DFT results

Formula  System  Method  Shortest intracluster Au–Au distance [Å]  Shortest distance to a surface O atom [Å]  Cluster charge by Bader (QTAIM) partitioning [e]  net Hirshfeld spin moment of the cluster [μB]  Cluster/support interaction energy with the isolated cluster kept at its adsorbed geometry (positive for attraction) [eV]
3-atom gold cluster supported on hydroxylated α-Al2O3(0001) bearing 15.3 bridging OH per square nanometre  lowest-energy 3D or upright configuration  r2SCAN+rVV10  2.52  2.11  -0.14  0.9  2.03